DFT results

At the optB88-vdW//r²SCAN+rVV10 level, the reaction O-H* + Hf(NMe2)4 → O-Hf(NMe2)3* + HNMe2 (Hf(NMe2)4 = tetrakis(dimethylamido)hafnium) at a full inhibitor layer of butylphosphonic acid (bound by BuPO3H2 + OH* → PC4H10O3* + H2O; 3.4 per nm²), less one molecule per cell, on amorphous SiO2 with 4.1 OH per nm² (1.45 nm² cell) (remark: not checked against measurements; one patch of a glass that a learned potential made; the separated products may be too high; the slab has a lower form) shows a reaction energy (from the separated reactants to the separated products) of -1.20 eV.